First-principles data

1. β-Si3N4 in P63/m, vacancy of N, charge 0, spin 1/2, on the N site with 3 Si at a mean 1.73 Å, about Cs symmetry: DFT-HSE06 N↑ − N↓ summed over all N atoms 0.30 electrons, N↑ − N↓ summed over all Si atoms 0.70 electrons